Computed values

Q: What does r²SCAN give for an extra Ti atom in amorphous Ta2N (relaxed from the largest voids, mean over sites) (remark: this method missed its lab check; a learned potential made the glass; the glass settled further at some sites; single hops understate the barrier to diffusion)?
A: The minimum single-hop barrier is 1.49 eV and the formation energy of the saddle-point configuration of the lowest-barrier hop, with μ_Ti = E(bulk Ti) is 0.66 eV.

Q: What does RPBE ΔSCF on r²SCAN+rVV10 geometries give for a surface Mo atom (bonded to H and 10 Mo, and to 2 C of the adsorbate; 0.1 Å above the adsorbate-free surface's top heavy atom) beside reacted AlEt3 (split into C4H10Al (on Mo) and C2H5 (on Mo)) on bare Mo(110) surface (adsorbed at an areal density of 0.89/nm²) (remark: its lab check passed, but had no case like this; other products may be lower)?
A: The Mo 3d5/2 XPS peak position on a Fermi-referenced binding-energy scale calibrated with one measured line is 227.85 eV and the Mo 3d5/2 core-level shift with respect to the substrate line is -0.05 eV.

Q: What does GGA-PBEsol give for anatase TiO2 with 1 Sn for Ti in 8 formula units ((001) film at -2% biaxial strain, space group P-42m, the ideal anatase cell's axes a ≤ b) (remark: the same calculation in r2SCAN+rVV10 missed its lab check; r2SCAN+rVV10 missed a lab check of how strain shifts anatase's soft mode)?
A: The soft-mode wavenumber along a is 255 cm-1, the soft-mode frequency ω_s in the b direction is 255 cm-1, the soft-mode frequency (E ∥ c) is 291 cm-1, the fractional soft-mode contribution to ε_ion along a is 0.50, the proportion of the ionic dielectric response along b arising from the soft phonon is 0.50 and the soft-mode dielectric strength normalised to the sum over all polar phonons (E ∥ c) is 0.35.

Task: estimate the HSE result for interstitial As in beta-Ga2O3 (C2/m) (in the lowest form on its migration path) (remark: a rival form or path lies close; not checked against measurements).
Answer: relaxation volume of the defect with charge +3, electron chemical potential at the VBM 21.7 Å³ and relaxation volume ΔV_rel of the +3 charge state, Fermi energy at the conduction band edge 44.0 Å³

Task: estimate the r²SCAN+rVV10 result for the band of the antisymmetric C-H stretch of CH3 bonded to N (the lower in wavenumber of 2 such; one mode per cell) at the reacting site after the step O-H* + SiMe2(NMe2)2 → O-SiMe(NMe2)2* + CH4 on amorphous SiO₂ surface carrying 4.1 × 10¹⁴ OH/cm² (lateral cell size 1.5 nm²) (remark: not checked against measurements; one small patch, and a learned potential made the glass; the product may have lower forms).
Answer: IR intensity per cell from the dynamic dipole normal to the surface 0.8 km/mol

Task: estimate the rev-vdW-DF2 result for one Mg atom on a substrate-free 1H-TaS₂ single layer with an isolated S vacancy in the upper atomic plane of S (adsorption minimum, atom coming from beneath the sheet) (remark: the same calculation in r2SCAN+rVV10 missed its lab check).
Answer: vertical displacement from the sheet midplane, upward positive -2.83 angstrom

Task: estimate the transition-state theory on PBEsol with r²SCAN+rVV10's prefactor result for a lone Cu adatom on two epitaxial W monolayers strained to the in-plane lattice of the underlying Ta(110) (remark: not checked against measurements; the added element's arrangement is assumed).
Answer: surface-diffusion hop rate per path, lowest-barrier direction, 25 °C 370000 s⁻¹, surface-diffusion hop rate per path, lowest-barrier direction, 100 °C 6.7e+06 s⁻¹, surface-diffusion hop rate per path, lowest-barrier direction, 250 °C 1.8e+08 s⁻¹ and surface-diffusion hop rate per path, lowest-barrier direction, 400 °C 1.1e+09 s⁻¹

Task: estimate the r²SCAN result for slip by [100] on (010) in PdSi (Pnma) (between atomic planes 1.72 Å apart, axes b < a < c) (remark: not checked against measurements).
Answer: γ_usf with in-plane atomic positions held fixed and relaxation along the plane normal 1270 mJ/m², fraction of the full slip at which the generalized stacking fault energy peaks, relaxed only along the normal 0.31 and ideal shear strength (atoms relaxed only normal to the slip plane) 13.61 GPa

Q: What does ωB97X-D3(BJ) give for gaseous PbS2⁻ (doublet, anion of: lead disulfide)?
A: The harmonic wavenumber of normal mode 1 of 3 in order of increasing frequency is 102 cm-1, the harmonic wavenumber of normal mode 2 of 3 in order of increasing frequency is 346 cm-1 and the harmonic wavenumber of normal mode 3 of 3 in order of increasing frequency is 363 cm-1.

Q: What does r²SCAN-D4//PBE0-D3(BJ) give for the gas-phase reaction CH3C(O)CHCO → OCCHCO + CH3 (remark: not checked against measurements)?
A: The reaction enthalpy Δ_rH at T = 298 K is 316.8 kJ mol⁻¹.

Q: What does ωB97M-V without VV10//ωB97X-D3(BJ) give for gaseous Mo(MeCp)(CO) (name: carbonyl(methylcyclopentadienyl)molybdenum) (remark: not checked against measurements; a ground state's spin is unsure)?
A: The mean electronic polarisability at zero frequency is 18.2 Å³.

Task: estimate the dielectric-dependent range-separated hybrid r²SCAN result for a single Mo atom adsorbed on a suspended h-BN monolayer (remark: the electrons may not be bound; such values missed their lab check).
Answer: charge-state transition level (1-/0) referenced to the VBM 7.07 eV and ε(0/-1) vs. vacuum -0.78 eV

Task: estimate the r²SCAN result for molybdenum on the zirconium site in monoclinic ZrO₂ (P2₁/c, #14) (total magnetic moment 1 μB for q = +1 and 2 μB for q = 0) (remark: the host also self-traps holes; such barriers missed their lab check, and real ones can be far lower).
Answer: Marcus hole-capture barrier, q = 0 0.40 eV

Q: What does rev-vdW-DF2 give for CNH₂/RuSi(110) (CsCl-type, Ru/Si-terminated) (remark: this method missed its lab check)?
A: The formation energy E_f with respect to gaseous CH₄, NH₃ and H₂ is 1.47 eV.

Q: What does a mean-field microkinetic model on RPBE//rev-vdW-DF2 (worse than guessing on published processes) give for thermal ALD of Rh on Rh(111) from [RhCl(PF3)2]2, then H2O2 (doses: 10 Pa for 2 s then 100 Pa for 10 s, with 5 s purges) (remark: this model missed its lab check; no growth of Rh; that may be false, as this functional puts deposition too far uphill)?
A: The net GPC (Rh, 100 °C) is 0.00 atoms/nm² and the net GPC (Rh, 400 °C) is -0.025 atoms/nm².

Task: estimate the rev-vdW-DF2 with HSE06 band edges result for carbon at an interstitial site in gamma-InSe (μ_i = μ_i(pure element) for every species) (remark: a lower state may be missing; not checked against measurements).
Answer: E_form (E_F at midgap) 4.55 eV and preferred defect charge q with the electron chemical potential at mid-gap 0.00 e

Task: estimate the harmonic transition-state theory on r²SCAN+rVV10//rev-vdW-DF2 result for the reaction CH3OH* → CH2OH* + H* on Ru(10-15) precovered with 1.8 PhEt per nm² (1.69 nm² cell, PhEt: ethylbenzene) (remark: the same calculation in rev-vdW-DF2 missed its lab check on clean surfaces' barriers; any barrier to entering the layer is left out).
Answer: log10 γ (reaction probability per gas-phase collision with the surface, no blocking by the layer, 300 °C) -0.5

Q: What does HSE06//r²SCAN+rVV10 give for a single Pt adatom on a WSe₂ monolayer (remark: the same calculation in r2SCAN+rVV10 missed its lab check on barriers)?
A: The lowest-barrier direction's hop activation energy is 0.543 eV.

Task: estimate the HSE06 on r²SCAN+rVV10 geometries result for polar orthorhombic (Pca21) Hf₀.₅Zr₀.₅O₂ with Al on 6.25% of the cation sites and Ta on 6.25% of the cation sites (zero stress, one Hf₁₄Zr₁₄Al₂Ta₂O₆₄ SQS supercell, coherent switching, oxygen moving across the cation planes, Pbcm pathway) (remark: not checked against measurements).
Answer: transition-state energy for polarization switching, relative to the initial polar state 174.9 meV per formula unit

Task: estimate the LAK on r²SCAN geometries result for an In atom (bonded to 5 O; 3.00 Å from the defect) at interstitial H (charge -1; as H on metal; nearest metals Zn at 1.8 Å, In at 1.8 Å, Zn at 3.0 Å, Ga at 3.0 Å and In at 3.0 Å) in amorphous mixed oxide of indium, gallium and zinc in the atomic proportions 2:1:2 (remark: such values missed their lab check, which had only other elements; a learned potential made the glass; usually not the lowest form at this charge; includes a lasting rearrangement of the glass).
Answer: ¹¹⁵In quadrupolar coupling constant C_Q 137 MHz

Q: What does r²SCAN+rVV10 give for the etch step *MgF + HF(g) → *MgF-F + H (on 1 O) (HF splitting its H-F bond; once the site has reacted with 1 HF) on (100) face of MgO with no preadsorbed species (periodic slab with a lateral area of 1.41 nm²) (remark: not checked against measurements; a lower path may exist; the product isn't quite the equation's; the saddle may be that of another motion)?
A: The reverse barrier (from the adsorbed state) is 0.62 eV.

Q: What does r²SCAN give for 1/2[11̄0](111) slip in cubic Ge (Fd3̄m, #227) (shuffle set, n = 2×10²⁰ cm⁻³)?
A: The slip vector magnitude is 4.014 angstrom.

Q: What does r²SCAN+rVV10 give for Au single atom + V_Se(top) in free-standing InSe monolayer (remark: not checked against measurements)?
A: The penetration barrier from above, relative to the landing site is 2.25 eV and the E_a for penetration of the sheet from below, from the landing site is 0.03 eV.

Task: estimate the r²SCAN+rVV10 result for the reaction Mg-O + H2O → Mg-OH + H-O of one molecule with one Mg-O bond in amorphous CaMgSi2O6 (at one 2.1 Å bond picked for a low transition state, with the attacked Mg bonded to 4 O, and the leaving O to 1 Si, 1 Mg and 2 Ca at angles of 92°, 97° and 110° to the bond) (remark: not checked against measurements; a learned potential made the glass; other bonds change too; the search is unsure in glasses with a metal; includes a lasting rearrangement of the glass).
Answer: E(pre-reaction complex) − E(empty glass) − E(free molecule) -0.55 eV